DFT results

NiCo₂Si₆ in P3̄m1, #164, pressurized to 16 GPa by TPSS => density of states within about 0.2 eV of the Fermi level 0.201 states/eV per atom
SiS2-type BeCl₂, under biaxial strain of +1.2% in the (001) plane by r2SCAN+D3(BJ) => electron effective mass 0.64 m_e
NiCoSi₂ in Pmm2, #25, ε = -1.5% along [001], all other strain components zero by GGA-PBEsol => density of states within about 0.2 eV of the Fermi level 0.402 states/eV per atom, mean Fermi velocity 3.704 10⁵ m/s, spin polarisation near the Fermi level -21.71 %, largest spin moment on one atom 0.268 μB, energy relative to the unstrained cell 3.574 meV/atom, uniaxial stress, positive in tension -6.840 GPa
ZrSnO₃ in R3m, #160, under biaxial strain of +1% in the (0001) plane by GGA-PBEsol => static dielectric constant 25.8
Co₇Cu in P4/mmm, #123 by SevenNet-l3i5 (machine-learned potential) => volume 11.0 Å³/atom
K5MnF9 in Pmc21 by r²SCAN => theoretical gap between filled and empty bands at the mesh's k-points, which can be wider than the band gap (0 if under 0.1 eV) 1.83 eV
InGa3O6 in R3, +3% biaxial strain in the (0001) plane by LDA => volume 10.5 Å³/atom
PtCoFe₂ in P2/m, #10, with the lattice vectors of Fe₂CoNi by GGA-PBEsol => mean distance to the nearest neighbour 2.363 Å, mean distance from the Pt site to its 8 nearest neighbours 2.454 Å